| compound | space group | method | result |
|---|---|---|---|
| La2V2N5 | C2/m | r²SCAN | R(450 nm) 36 %; R(550 nm) 31 %; R(633 nm) 28 %; R(650 nm) 27 % |
| C8H14CuN4O6 | P2_1 | r2SCAN+rVV10 | elastic stiffness constant C44 6.6 GPa; elastic stiffness constant C55 20.9 GPa; elastic stiffness constant C66 5.7 GPa; elastic stiffness constant C15 -13.2 GPa; elastic stiffness constant C25 -1.9 GPa; elastic stiffness constant C35 -14.6 GPa |